First-principles data

Formula  Symmetry  Functional  Enthalpy of formation [eV atom⁻¹]
triclinic SrPb2NdGaTi3O12  P1  r²SCAN  -2.85
ZrCuP2  P4/nmm  r²SCAN  -0.85
NaSrLaW3O12  I-4  HSE06  -2.58
orthorhombic BeIn2O4  Pnma  r²SCAN  -2.14